First-principles data

At the DD-RSH-CAM+SOC level, CaMg2Hg3O6 (C2/m, No. 12) shows a theoretical lowest direct bandgap of 4.756 eV.
At the RS-DDH level, InGaCl6 (C2, No. 5) (constrained to the InAlCl6 lattice) shows a theoretical lowest direct bandgap of 6.414 eV.